Computed values

gamma-TiCu, (001) surface, film thickness 11.7 Å / PBEsol / density of states within about 0.2 eV of the Fermi level 1.114 states/eV per atom
C49 HfGe2, (001) surface, film thickness 9.4 Å / r2SCAN / density of states within about 0.2 eV of the Fermi level 0.319 states/eV per atom
SrMgCuSb2 [P3m1, no. 156], (11-20) surface, film thickness 4.4 Å / PBEsol / density of states within about 0.2 eV of the Fermi level 0.490 states/eV per atom
AlB2-type ScB2 [P6/mmm], (11-20) surface, 9.4 Å film / PBEsol (remark: doubtful) / density of states within about 0.2 eV of the Fermi level 0.436 states/eV per atom
211 MAX phase Nb2AlC / PBE / density of states within about 0.2 eV of the Fermi level 0.404 states/eV per atom
orthorhombic IrSi, (001) surface, film thickness 12.5 Å / PBE / density of states within about 0.2 eV of the Fermi level 0.476 states/eV per atom
Zr3Al [P63/mmc, no. 194] / WC / density of states within about 0.2 eV of the Fermi level 0.844 states/eV per atom
Hf2Ta3C5 [I4/mmm, no. 139] / r2SCAN+rVV10 / density of states within about 0.2 eV of the Fermi level 0.265 states/eV per atom
NaLaGa8 [C2/m] / PBE / density of states within about 0.2 eV of the Fermi level 0.234 states/eV per atom
GaSe [P63/mmc, no. 194], (10-10) surface, film thickness 13.1 Å / MS2 / density of states within about 0.2 eV of the Fermi level 0.345 states/eV per atom
Ti3CN2 [Immm, no. 71], (001) surface, film thickness 13.5 Å / PBEsol / density of states within about 0.2 eV of the Fermi level 0.388 states/eV per atom
Pt5NiSi3 [Amm2, no. 38], (010) surface, film thickness 22.5 Å / PBEsol / density of states within about 0.2 eV of the Fermi level 0.239 states/eV per atom
alpha-Hf, (10-10) surface, film thickness 16.4 Å / r2SCAN / density of states within about 0.2 eV of the Fermi level 1.006 states/eV per atom
Rb2SbCl6 [Fm-3m, no. 225], (111) surface, film thickness 17.5 Å / r2SCAN / density of states within about 0.2 eV of the Fermi level 0.393 states/eV per atom
K [Im-3m, no. 229], (111) surface, film thickness 7.6 Å / PBE / density of states within about 0.2 eV of the Fermi level 0.778 states/eV per atom
In2PAs [R-3m], (11-20) surface, 7.8 Å film / PBEsol (remark: doubtful: the k-mesh, or the interpolation on it, may be too coarse) / density of states within about 0.2 eV of the Fermi level 0.452 states/eV per atom